{"formula": "InB₃N₄(112̄0) surface", "sg": "P3m1", "case": "5.5 Å thick", "xc": "HSE", "minimum distance between any two atoms [Å]": 1.413}
{"formula": "Ni₅Cu₆", "sg": "C2/m", "xc": "r²SCAN", "minimum distance between any two atoms [Å]": 2.452}
{"formula": "CoCu2Al", "sg": "C2/m", "xc": "r²SCAN", "minimum distance between any two atoms [Å]": 2.442}
{"formula": "Au₃Sn₂Bi", "sg": "P2₁/m", "xc": "GGA-PBEsol", "minimum distance between any two atoms [Å]": 2.787}
{"formula": "Al6AsSb5", "sg": "C2", "xc": "HSE", "minimum distance between any two atoms [Å]": 2.497}
{"formula": "SbTeSe", "sg": "C2/m", "xc": "r²SCAN", "minimum distance between any two atoms [Å]": 2.559}
{"formula": "Ba₃Sc₂Bi₄", "sg": "C2/m", "xc": "GGA-PBEsol", "minimum distance between any two atoms [Å]": 2.792}
{"formula": "Li₈Pb₃", "sg": "C2/m", "xc": "r²SCAN", "minimum distance between any two atoms [Å]": 2.827}